Relaxed structures from a DFT study of Al substituting for Mo at the coincidence interface of tetragonal MoSi2(110) with O-terminated α-quartz SiO2(0001)

They can include metastable forms and reference structures, such as a clean host or a free molecule. Learned potentials proposed many of the starting structures, and made any amorphous part.

A periodic cell (AlMo46O84Si129), relaxed in r2SCAN with the first 48 atoms held:
260
Lattice="13.5521 0 0 6.7438 11.755 0 -0.2335 0.089 22.9267" pbc="T T T"
Si 16.516 5.208 0.252
Si 14.206 8.975 0.281
Si 16.353 10.419 0.336
Si 7.395 2.476 0.444
Si 11.933 5.32 0.374
Si 7.378 5.059 0.493
Si 9.69 6.48 0.521
Si 7.354 10.395 0.459
Si 11.919 10.469 0.474
Mo 9.691 11.632 0.635
Si 2.939 2.711 0.666
Mo 9.672 3.852 0.741
Mo 14.16 3.919 0.703
Mo 7.372 7.801 0.739
Mo 16.52 7.82 0.676
Mo 18.681 11.581 0.721
Si 5.207 1.284 0.845
Mo 5.17 3.839 0.82
Si 14.221 6.475 0.783
Mo 11.906 7.844 0.814
Mo 14.148 11.671 0.774
Si 9.551 1.259 0.918
Si 5.196 6.381 0.853
Si 9.777 9.135 0.862
Si 18.684 9.075 0.961
Si 13.561 1.619 1.105
Si 11.735 5.017 20.385
Si 16.52 6.663 20.63
Si 7.005 3.799 20.745
Si 12.997 10.16 20.708
Si 10.858 0.272 20.845
Si 2.146 1.629 20.866
O 11.549 3.495 20.899
Si 7.978 8.313 20.953
O 2.802 5.294 21.49
O 13.618 8.91 21.526
O 2.365 0.235 21.636
O 16.378 7.924 21.607
O 7.434 2.557 21.688
O 6.739 5.064 21.739
O 11.591 6.006 21.662
O 17.234 10.795 21.851
O 12.468 11.173 21.883
O 11.331 1.356 22
O 8.478 7.139 22.009
O 7.2 9.367 21.969
O 1.94 2.75 22.056
Si 11.523 3.014 22.494
Si 4.032 0.565 2.943
Mo 1.802 1.887 2.881
Si 8.576 3.207 2.909
Si 13.051 3.31 2.927
Si 6.305 4.485 2.927
Si 10.809 4.505 2.855
Si 15.314 4.532 2.896
Mo 8.559 5.828 2.932
Si 10.822 7.133 2.94
Si 15.357 7.15 2.921
Si 8.516 8.414 2.937
Si 13.063 8.457 2.914
Si 8.553 11.039 2.892
Si 13.072 11.023 2.904
Si 17.552 11.035 2.892
Si 8.536 0.554 3.006
Mo 6.292 1.894 3.007
Mo 10.838 1.875 2.982
Si 4.05 3.232 2.965
Mo 4.039 5.834 3.009
Mo 13.076 5.843 2.957
Si 6.313 7.118 2.978
Si 17.538 8.423 3.022
Mo 6.298 9.731 3.013
Mo 10.789 9.748 3.016
Mo 15.329 9.732 3.005
Si 13.075 0.474 3.069
Si 0.673 1.261 5.215
Si 5.191 1.251 5.188
Si 9.719 1.26 5.203
Si 2.898 2.552 5.19
Si 7.439 2.556 5.221
Si 11.946 2.561 5.213
Mo 5.171 3.861 5.221
Mo 9.698 3.86 5.198
Mo 14.208 3.851 5.188
Si 2.906 5.175 5.228
Si 7.445 5.169 5.191
Si 11.947 5.172 5.208
Si 5.154 6.467 5.216
Si 9.667 6.456 5.175
Si 14.185 6.472 5.181
Mo 7.423 7.766 5.227
Mo 11.939 7.773 5.211
Mo 16.452 7.776 5.25
Si 5.166 9.084 5.238
Si 9.681 9.087 5.202
Si 14.206 9.098 5.194
Si 7.414 10.369 5.25
Si 11.932 10.386 5.225
Si 16.436 10.384 5.218
Mo 9.653 11.715 5.202
Mo 14.182 11.702 5.227
Mo 18.701 11.699 5.239
Si 4.038 0.58 7.424
Si 10.815 7.114 7.441
Mo 10.803 9.731 7.45
Si 8.576 0.611 7.458
Si 13.06 0.606 7.49
Mo 1.782 1.912 7.452
Mo 6.311 1.904 7.465
Mo 10.815 1.928 7.451
Si 4.056 3.225 7.461
Si 8.586 3.215 7.499
Si 13.072 3.207 7.522
Si 6.295 4.513 7.478
Si 10.822 4.49 7.526
Si 15.329 4.51 7.518
Mo 4.032 5.826 7.472
Mo 8.561 5.793 7.461
Mo 13.081 5.806 7.466
Si 6.302 7.134 7.518
Si 15.321 7.146 7.468
Si 8.554 8.41 7.483
Si 13.066 8.434 7.474
Si 17.576 8.444 7.542
Mo 6.306 9.727 7.453
Mo 15.315 9.767 7.487
Si 8.524 11.032 7.487
Si 13.056 11.053 7.498
Si 17.604 11.053 7.531
Si 5.128 1.26 9.638
Si 2.937 2.454 9.643
Mo 5.146 3.866 9.623
Mo 9.594 11.67 9.643
Mo 11.971 0.078 9.672
Si 9.774 1.293 9.722
Si 14.161 1.287 9.685
Si 7.38 2.576 9.735
Si 7.464 5.124 9.716
Si 12.056 5.072 9.748
Si 2.958 5.265 9.744
Si 9.731 6.437 9.673
Si 14.197 6.482 9.719
Mo 7.515 7.696 9.717
Mo 11.961 7.752 9.655
Mo 16.391 7.823 9.705
Si 9.721 9.042 9.737
Si 16.424 10.471 9.738
Mo 14.128 11.745 9.694
Mo 14.321 3.838 9.79
Mo 9.731 3.865 9.775
Si 5.129 6.484 9.752
Si 14.183 9.148 9.754
Si 7.345 10.332 9.753
Si 11.845 10.367 9.752
Al 5.188 9.113 9.929
Mo 11.941 2.505 10.797
Si 6.748 0.552 11.92
O 10.017 3.692 11.93
Si 15.604 3.947 11.875
Si 7.624 6.769 11.938
Si 16.621 8.676 11.936
Si 8.901 11.356 11.893
Si 12.29 7.587 11.986
O 3.52 3.262 12.319
O 5.403 1.309 12.497
O 12.485 2.003 12.606
O 0.824 0.051 12.719
O 18.113 8.796 12.672
O 8.711 5.868 12.753
O 13.577 6.979 12.78
O 9.599 10.235 12.823
O 6.288 6.718 12.908
O 15.677 9.64 12.855
O 15.292 4.924 13.137
O 7.628 0.231 13.248
Si 9.411 4.452 13.217
O 11.318 8.14 13.161
Si 4.499 2.396 13.313
Si 13.373 1.037 13.55
Si 5.5 7.914 13.673
Si 14.348 6.037 13.85
Si 10.446 9.324 13.833
Si 15.214 10.767 13.92
O 8.235 3.613 14.022
O 5.552 3.365 14.06
O 3.498 1.6 14.305
O 10.607 4.835 14.257
O 6.656 8.854 14.32
O 12.377 0.138 14.462
O 14.385 1.879 14.514
O 11.504 10.309 14.553
O 16.503 11.397 14.626
O 13.227 5.287 14.72
O 15.356 6.97 14.71
O 4.496 7.263 14.751
O 9.356 8.604 14.769
O 14.184 10.063 14.942
Si 6.906 3.516 14.961
Si 2.24 1.813 15.32
Si 11.75 5.094 15.364
Si 7.868 8.694 15.395
Si 17.852 11.731 15.446
Si 16.699 7.068 15.62
Si 12.723 10.223 15.619
O 6.711 4.864 15.831
O 6.982 2.239 15.966
O 2.422 3.231 16.045
O 10.853 1.353 16.249
O 11.397 6.445 16.193
O 7.639 7.321 16.174
O 11.871 3.815 16.342
O 2.284 0.584 16.367
O 3.338 5.694 16.429
O 7.837 9.968 16.364
O 12.481 8.901 16.485
O 18.124 10.501 16.465
O 12.674 11.585 16.468
O 16.538 8.352 16.59
Si 7.262 5.944 16.895
Si 6.556 1.172 17.112
Si 2.686 4.395 17.125
Si 11.297 2.577 17.201
Si 11.95 7.569 17.217
Si 8.482 11.119 17.279
Si 17.343 9.471 17.449
O 8.619 5.354 17.541
O 14.812 4.819 17.754
O 7.916 0.753 17.899
O 9.992 3.103 18.004
O 6.106 6.29 17.972
O 13.239 6.991 17.991
O 5.4 1.773 18.076
O 12.464 2.04 18.192
O 3.738 3.857 18.213
O 10.722 8.043 18.169
O 9.706 10.52 18.163
O 7.268 11.646 18.189
O 4.91 8.71 18.346
O 16.25 10.329 18.294
Si 9.352 4.445 18.65
Si 14.174 5.922 18.755
Si 5.561 7.384 19.042
Si 15.338 11.497 18.964
Si 13.246 0.938 19.079
Si 4.544 2.747 19.057
Si 10.351 9.337 19.074
O 10.568 5.308 19.296
O 15.386 6.702 19.466
O 8.224 4.056 19.728
O 13.217 5.131 19.776
O 11.72 9.814 19.777
O 14.138 10.84 19.805
O 9.576 0.616 19.934
O 3.444 1.934 19.931
O 4.436 6.671 19.931
O 6.866 7.811 19.913
O 18.901 11.811 19.913
O 0.762 1.687 20.028
O 5.612 3.499 19.995
O 9.247 8.916 20.186

A periodic cell (AlMo46O84Si129), relaxed in r2SCAN with the first 48 atoms held:
260
Lattice="13.5521 0 0 6.7438 11.755 0 -0.2335 0.089 22.9267" pbc="T T T"
Si 16.516 5.208 0.252
Si 14.206 8.975 0.281
Si 16.353 10.419 0.336
Si 7.395 2.476 0.444
Si 11.933 5.32 0.374
Si 7.378 5.059 0.493
Si 9.69 6.48 0.521
Si 7.354 10.395 0.459
Si 11.919 10.469 0.474
Mo 9.691 11.632 0.635
Si 2.939 2.711 0.666
Mo 9.672 3.852 0.741
Mo 14.16 3.919 0.703
Mo 7.372 7.801 0.739
Mo 16.52 7.82 0.676
Mo 18.681 11.581 0.721
Si 5.207 1.284 0.845
Mo 5.17 3.839 0.82
Si 14.221 6.475 0.783
Mo 11.906 7.844 0.814
Mo 14.148 11.671 0.774
Si 9.551 1.259 0.918
Si 5.196 6.381 0.853
Si 9.777 9.135 0.862
Si 18.684 9.075 0.961
Si 13.561 1.619 1.105
Si 11.735 5.017 20.385
Si 16.52 6.663 20.63
Si 7.005 3.799 20.745
Si 12.997 10.16 20.708
Si 10.858 0.272 20.845
Si 2.146 1.629 20.866
O 11.549 3.495 20.899
Si 7.978 8.313 20.953
O 2.802 5.294 21.49
O 13.618 8.91 21.526
O 2.365 0.235 21.636
O 16.378 7.924 21.607
O 7.434 2.557 21.688
O 6.739 5.064 21.739
O 11.591 6.006 21.662
O 17.234 10.795 21.851
O 12.468 11.173 21.883
O 11.331 1.356 22
O 8.478 7.139 22.009
O 7.2 9.367 21.969
O 1.94 2.75 22.056
Si 11.523 3.014 22.494
Si 4.03 0.563 2.944
Mo 1.799 1.883 2.889
Si 8.58 3.203 2.91
Si 13.048 3.306 2.928
Si 6.305 4.481 2.924
Si 10.807 4.499 2.854
Si 15.308 4.53 2.894
Mo 8.559 5.825 2.945
Si 10.822 7.132 2.938
Si 15.355 7.148 2.917
Si 8.514 8.41 2.932
Si 13.062 8.456 2.911
Si 8.551 11.037 2.888
Si 13.071 11.022 2.901
Si 17.549 11.034 2.88
Si 8.534 0.553 3.01
Mo 6.291 1.891 3.012
Mo 10.834 1.869 2.998
Si 4.049 3.228 2.963
Mo 4.037 5.831 3.011
Mo 13.074 5.841 2.962
Si 6.315 7.117 2.973
Si 17.536 8.42 3.015
Mo 6.296 9.729 3.015
Mo 10.787 9.746 3.021
Mo 15.329 9.73 3.015
Si 13.064 0.471 3.07
Si 5.19 1.248 5.189
Si 9.725 1.25 5.214
Si 0.677 1.264 5.21
Si 2.894 2.549 5.186
Si 7.437 2.55 5.223
Si 11.943 2.552 5.229
Mo 9.702 3.845 5.227
Mo 14.202 3.845 5.2
Mo 5.17 3.854 5.224
Si 2.9 5.168 5.219
Si 7.448 5.161 5.188
Si 11.945 5.17 5.206
Si 9.664 6.45 5.173
Si 5.153 6.456 5.2
Si 14.177 6.468 5.175
Mo 7.418 7.775 5.238
Mo 11.934 7.775 5.218
Si 5.165 9.081 5.224
Si 9.682 9.086 5.198
Si 14.2 9.098 5.194
Si 7.416 10.371 5.233
Si 11.929 10.386 5.226
Si 16.431 10.376 5.213
Mo 9.651 11.716 5.213
Mo 14.182 11.701 5.244
Mo 16.45 7.774 5.251
Mo 18.704 11.686 5.261
Si 4.03 0.581 7.433
Si 13.091 0.604 7.437
Si 10.813 7.116 7.435
Si 15.311 7.135 7.45
Si 8.569 0.613 7.471
Mo 1.763 1.903 7.476
Mo 6.306 1.899 7.479
Mo 10.833 1.896 7.535
Si 4.053 3.218 7.454
Si 8.58 3.22 7.502
Si 6.292 4.504 7.474
Si 10.826 4.499 7.52
Si 15.326 4.516 7.514
Mo 4.03 5.814 7.452
Mo 8.556 5.796 7.467
Mo 13.076 5.819 7.468
Si 6.3 7.093 7.485
Si 8.559 8.399 7.475
Si 13.058 8.439 7.471
Si 17.59 8.398 7.502
Mo 6.287 9.696 7.496
Mo 10.793 9.736 7.466
Mo 15.309 9.771 7.5
Si 8.51 11.026 7.493
Si 17.58 11.02 7.529
Si 13.052 11.056 7.506
Si 13.063 3.216 7.553
Si 5.114 1.272 9.647
Si 2.937 2.497 9.646
Mo 5.142 3.872 9.613
Si 14.201 1.402 9.743
Si 7.452 5.128 9.716
Si 2.959 5.261 9.746
Si 5.133 6.519 9.722
Si 9.713 6.459 9.663
Si 14.187 6.493 9.711
Mo 7.459 7.702 9.71
Mo 11.945 7.773 9.658
Mo 16.423 7.816 9.665
Si 9.716 9.03 9.73
Mo 9.541 11.684 9.66
Mo 14.149 11.762 9.716
Al 11.967 0.153 9.785
Si 9.684 1.395 9.757
Si 7.357 2.618 9.753
Mo 9.721 3.91 9.755
Mo 14.322 3.886 9.778
Si 12.068 5.103 9.752
Si 14.164 9.132 9.759
Si 7.419 10.25 9.824
Si 11.819 10.394 9.761
Si 16.314 10.436 9.811
Mo 18.632 9.284 9.861
Mo 11.823 2.582 10.825
Si 6.744 0.573 11.934
O 10.063 3.688 11.931
Si 15.615 3.992 11.867
Si 7.642 6.746 11.926
Si 16.712 8.794 11.878
Si 8.856 11.39 11.915
Si 12.283 7.612 11.984
O 3.508 3.271 12.329
O 5.391 1.306 12.515
O 12.436 2.042 12.623
O 18.225 8.839 12.581
O 0.769 0.093 12.709
O 8.742 5.855 12.73
O 13.568 7.011 12.783
O 6.327 6.719 12.919
O 15.763 9.677 12.869
O 9.547 10.268 12.852
O 15.3 4.966 13.131
O 11.313 8.19 13.147
O 7.645 0.25 13.246
Si 9.426 4.44 13.216
Si 4.483 2.401 13.322
Si 13.327 1.073 13.559
Si 5.526 7.934 13.643
Si 14.338 6.061 13.848
Si 10.425 9.352 13.835
Si 15.22 10.779 13.923
O 8.227 3.607 13.993
O 5.542 3.363 14.071
O 3.471 1.604 14.303
O 10.597 4.821 14.278
O 6.662 8.864 14.329
O 12.342 0.15 14.458
O 14.354 1.891 14.533
O 11.472 10.338 14.566
O 13.215 5.286 14.695
O 15.324 6.987 14.735
O 4.452 7.312 14.668
O 16.466 11.415 14.694
O 9.356 8.591 14.765
O 14.154 10.044 14.883
Si 6.908 3.523 14.954
Si 2.219 1.835 15.323
Si 11.753 5.098 15.369
Si 7.874 8.703 15.402
Si 17.839 11.748 15.471
Si 16.696 7.091 15.597
Si 12.716 10.231 15.603
O 6.73 4.883 15.809
O 6.997 2.258 15.971
O 2.418 3.264 16.022
O 11.405 6.457 16.186
O 7.636 7.342 16.195
O 10.855 1.375 16.263
O 7.859 9.992 16.35
O 2.275 0.621 16.388
O 11.886 3.831 16.36
O 3.366 5.715 16.401
O 12.704 11.595 16.449
O 12.481 8.913 16.476
O 18.137 10.521 16.488
O 16.556 8.368 16.577
Si 7.265 5.951 16.895
Si 6.566 1.183 17.109
Si 2.699 4.422 17.105
Si 11.306 2.593 17.216
Si 11.949 7.583 17.212
Si 8.487 11.138 17.284
O 8.62 5.358 17.541
Si 17.351 9.479 17.455
O 14.827 4.854 17.734
O 7.919 0.764 17.905
O 9.998 3.115 18.015
O 6.103 6.285 17.97
O 13.235 7.009 17.995
O 5.396 1.775 18.065
O 12.471 2.049 18.202
O 3.744 3.866 18.193
O 10.716 8.057 18.156
O 9.709 10.538 18.168
O 7.263 11.642 18.192
O 4.913 8.709 18.35
O 16.249 10.33 18.295
Si 9.352 4.455 18.656
Si 14.172 5.935 18.75
Si 4.542 2.753 19.047
Si 5.562 7.38 19.042
Si 15.338 11.5 18.966
Si 13.246 0.938 19.084
Si 10.348 9.345 19.072
O 10.564 5.32 19.302
O 15.381 6.71 19.472
O 8.223 4.062 19.729
O 13.213 5.129 19.759
O 11.72 9.813 19.777
O 14.136 10.842 19.802
O 9.575 0.618 19.936
O 3.437 1.944 19.922
O 4.434 6.667 19.927
O 6.867 7.806 19.913
O 18.899 11.809 19.912
O 0.76 1.685 20.034
O 5.615 3.498 19.986
O 9.244 8.918 20.181

A periodic cell (AlMo46O84Si129), relaxed in r2SCAN with the first 48 atoms held:
260
Lattice="13.5521 0 0 6.7438 11.755 0 -0.2335 0.089 22.9267" pbc="T T T"
Si 16.516 5.208 0.252
Si 14.206 8.975 0.281
Si 16.353 10.419 0.336
Si 7.395 2.476 0.444
Si 11.933 5.32 0.374
Si 7.378 5.059 0.493
Si 9.69 6.48 0.521
Si 7.354 10.395 0.459
Si 11.919 10.469 0.474
Mo 9.691 11.632 0.635
Si 2.939 2.711 0.666
Mo 9.672 3.852 0.741
Mo 14.16 3.919 0.703
Mo 7.372 7.801 0.739
Mo 16.52 7.82 0.676
Mo 18.681 11.581 0.721
Si 5.207 1.284 0.845
Mo 5.17 3.839 0.82
Si 14.221 6.475 0.783
Mo 11.906 7.844 0.814
Mo 14.148 11.671 0.774
Si 9.551 1.259 0.918
Si 5.196 6.381 0.853
Si 9.777 9.135 0.862
Si 18.684 9.075 0.961
Si 13.561 1.619 1.105
Si 11.735 5.017 20.385
Si 16.52 6.663 20.63
Si 7.005 3.799 20.745
Si 12.997 10.16 20.708
Si 10.858 0.272 20.845
Si 2.146 1.629 20.866
O 11.549 3.495 20.899
Si 7.978 8.313 20.953
O 2.802 5.294 21.49
O 13.618 8.91 21.526
O 2.365 0.235 21.636
O 16.378 7.924 21.607
O 7.434 2.557 21.688
O 6.739 5.064 21.739
O 11.591 6.006 21.662
O 17.234 10.795 21.851
O 12.468 11.173 21.883
O 11.331 1.356 22
O 8.478 7.139 22.009
O 7.2 9.367 21.969
O 1.94 2.75 22.056
Si 11.523 3.014 22.494
Si 4.016 0.569 2.94
Mo 1.788 1.891 2.896
Si 8.563 3.209 2.9
Si 13.043 3.311 2.926
Si 6.289 4.487 2.927
Si 10.797 4.507 2.852
Si 15.301 4.536 2.892
Mo 8.542 5.831 2.939
Si 10.809 7.135 2.921
Si 15.348 7.153 2.927
Si 8.498 8.416 2.926
Si 13.056 8.461 2.902
Si 8.538 11.042 2.889
Si 13.062 11.028 2.896
Si 17.539 11.038 2.891
Si 8.525 0.558 3.007
Mo 6.278 1.898 3.014
Mo 10.821 1.878 2.996
Si 4.037 3.236 2.965
Mo 4.025 5.836 3.018
Mo 13.065 5.847 2.964
Si 6.296 7.123 2.976
Si 17.523 8.427 3.026
Mo 6.281 9.731 3.025
Mo 10.777 9.748 3.015
Mo 15.318 9.736 3.018
Si 13.054 0.477 3.07
Si 5.171 1.26 5.184
Si 9.701 1.264 5.209
Si 14.207 1.264 5.215
Si 2.873 2.557 5.194
Si 7.415 2.562 5.22
Si 11.918 2.561 5.213
Mo 5.146 3.87 5.235
Mo 9.671 3.87 5.211
Mo 14.176 3.866 5.222
Si 7.417 5.176 5.187
Si 11.925 5.177 5.189
Si 16.433 5.186 5.235
Si 5.122 6.476 5.22
Si 9.631 6.461 5.152
Si 14.164 6.477 5.188
Mo 7.396 7.771 5.24
Mo 11.914 7.774 5.21
Si 9.645 9.097 5.172
Si 14.192 9.106 5.177
Si 11.916 10.404 5.2
Si 16.407 10.379 5.246
Mo 9.631 11.716 5.21
Mo 14.163 11.71 5.237
Mo 16.424 7.777 5.27
Si 18.688 9.092 5.256
Si 7.379 10.373 5.25
Mo 18.683 11.7 5.255
Si 4.02 0.598 7.414
Si 10.759 7.137 7.364
Si 13.032 8.466 7.37
Mo 10.75 9.756 7.398
Si 8.542 0.621 7.464
Si 13.028 0.608 7.491
Mo 1.753 1.909 7.468
Mo 6.284 1.912 7.472
Mo 10.79 1.938 7.481
Si 4.029 3.232 7.462
Si 8.546 3.216 7.509
Si 13.072 3.182 7.49
Si 6.265 4.525 7.484
Si 10.745 4.513 7.454
Si 15.315 4.517 7.543
Mo 3.998 5.843 7.485
Mo 8.543 5.819 7.505
Mo 13.029 5.842 7.526
Si 6.259 7.148 7.511
Si 15.276 7.167 7.496
Si 8.508 8.435 7.462
Mo 6.246 9.722 7.508
Mo 15.265 9.768 7.517
Si 8.478 11.043 7.478
Si 13.031 11.062 7.489
Si 17.549 11.054 7.509
Si 17.565 8.468 7.634
Si 12.055 4.517 9.525
Mo 5.128 3.876 9.616
Al 11.917 7.693 9.556
Si 9.635 9.129 9.646
Si 11.839 10.381 9.645
Mo 9.581 11.653 9.637
Si 14.13 1.248 9.694
Si 5.11 1.273 9.661
Si 9.713 1.283 9.709
Si 2.931 2.439 9.655
Si 7.343 2.588 9.741
Si 7.412 5.108 9.748
Si 9.644 6.413 9.713
Si 5.089 6.524 9.733
Mo 7.462 7.735 9.742
Mo 18.662 11.703 9.686
Mo 14.111 11.769 9.719
Mo 14.361 3.794 9.806
Mo 9.694 3.856 9.789
Si 2.943 5.249 9.776
Mo 16.302 7.844 9.764
Si 7.317 10.347 9.799
Si 16.396 10.464 9.754
Si 14.141 6.335 9.864
Mo 18.645 9.158 10.282
Si 14.164 9.316 10.349
Mo 11.845 2.34 10.883
O 10.023 3.603 11.947
Si 2.133 3.96 11.884
Si 7.66 6.692 11.927
Si 12.909 7.97 11.883
Si 8.963 11.47 11.919
Si 6.798 0.582 11.96
Si 16.718 8.737 11.982
O 3.572 3.248 12.356
O 5.467 1.318 12.575
O 18.33 8.761 12.558
O 0.891 0.151 12.739
O 12.512 2.045 12.687
O 8.796 5.843 12.728
O 11.513 8.396 12.687
O 6.362 6.622 12.949
O 9.712 10.422 12.878
O 13.751 7.121 12.968
O 15.891 9.658 13.021
O 15.365 4.952 13.132
Si 9.468 4.424 13.226
O 7.686 0.196 13.261
Si 4.553 2.416 13.367
Si 13.432 1.089 13.607
Si 5.644 7.887 13.663
Si 10.631 9.357 13.653
Si 14.452 6.036 13.919
O 8.277 3.623 14.044
Si 15.317 10.809 14
O 5.59 3.413 14.096
O 10.668 4.808 14.262
O 6.832 8.815 14.26
O 3.555 1.619 14.363
O 12.47 0.149 14.514
O 9.549 8.523 14.536
O 11.684 10.243 14.493
O 14.438 1.931 14.576
O 13.29 5.26 14.71
O 4.567 7.363 14.735
O 16.569 11.525 14.676
O 15.457 6.894 14.846
Si 6.947 3.594 14.985
O 14.321 10.094 15.043
Si 8.107 8.707 15.279
Si 2.301 1.902 15.369
Si 11.809 5.138 15.358
Si 17.928 11.813 15.487
Si 12.822 10.256 15.637
Si 16.821 7.107 15.678
O 6.782 4.997 15.773
O 7.008 2.357 16.039
O 2.511 3.369 15.987
O 11.47 6.547 16.101
O 10.935 1.468 16.22
O 7.864 7.404 16.178
O 8.129 10.055 16.159
O 11.911 3.933 16.431
O 12.707 11.67 16.394
O 2.333 0.747 16.498
O 3.519 5.77 16.537
O 18.169 10.6 16.534
O 16.632 8.416 16.599
O 12.552 8.989 16.571
Si 7.349 6.043 16.866
Si 6.572 1.226 17.117
Si 2.758 4.473 17.135
Si 11.353 2.648 17.23
Si 11.974 7.624 17.203
Si 8.544 11.169 17.25
O 8.644 5.363 17.546
Si 17.385 9.544 17.487
O 14.862 4.898 17.713
O 7.92 0.78 17.908
O 6.157 6.425 17.893
O 10.03 3.12 18.037
O 13.219 7.002 18.008
O 5.396 1.769 18.09
O 10.709 8.076 18.12
O 7.234 11.579 18.11
O 12.513 2.051 18.19
O 3.733 3.852 18.243
O 9.716 10.565 18.196
O 16.252 10.364 18.308
O 4.937 8.79 18.405
Si 9.36 4.456 18.664
Si 14.17 5.936 18.751
Si 13.26 0.895 19.041
Si 5.564 7.421 19.033
Si 15.332 11.523 18.978
Si 4.545 2.742 19.073
Si 10.35 9.347 19.067
O 10.558 5.334 19.316
O 15.36 6.718 19.494
O 8.219 4.057 19.722
O 13.211 5.107 19.744
O 11.721 9.795 19.783
O 14.127 10.854 19.8
O 4.418 6.671 19.874
O 6.855 7.794 19.941
O 18.89 11.809 19.89
O 9.565 0.635 19.956
O 0.791 1.627 19.987
O 3.457 1.93 19.953
O 5.613 3.505 19.999
O 9.24 8.905 20.166
